formula & symmetry & case & functional & remark & result \\
\hline
Sc$_4$NS & #12 & B$_{\mathrm{N}}$ center, substituted fraction x = 1/6 & DFT (LDA) & doubtful: it includes the strain energy of another functional's geometry & substitution energy 4.02 eV \\
BiSb$_2$GaSe$_6$ & - & neutral V$_{\mathrm{Sb}}$ center (5-fold site) in a sheet, 20-atom simulation cell & DFT (r2SCAN) & - & net spin moment of the cell 1 μB; largest spin moment on one atom 0.311 μB \\
AlRbSbH & #160 & (11$\bar{2}$0) face, film 17.5 angstroms in thickness & sX-LDA & - & ionization potential 4.01 eV \\
BiPdMg$_4$ & #15 & (001) face, film 5.3 angstroms in thickness & hybrid DFT (HSE06) & - & calculated band gap 0.00 eV \\
AuFe$_2$Hf$_5$ & #140 & Nb$_{\mathrm{Hf}}$ center (14-fold site), substituted fraction x = 1/20 & r2SCAN+SOC & doubtful: it includes the strain energy of another functional's geometry & substitution energy 0.60 eV \\
LaMg$_2$As$_2$ & - & (10-11) film, ~10 Å thick, indexed on the ordered crystal's axes, outermost As replaced by P & vdW-DF & - & density of states within about 0.2 eV of the Fermi level 0.465 states/eV per atom \\
Ga$_2$CuLaMg & #119 & - & DFT (PBEsol) & - & density of states within about 0.4 eV of the Fermi level 0.533 states/eV per atom \\
Al$_4$PAs$_2$Sb & #82 & - & hybrid DFT (HSE06) & - & mean electron effective mass 0.28 electron masses \\